FeCoNi (I4mm, No. 107)
functional: PBEsol
frequency of the lowest Γ-point optical mode (negative values denote imaginary frequencies): 166.1 cm⁻¹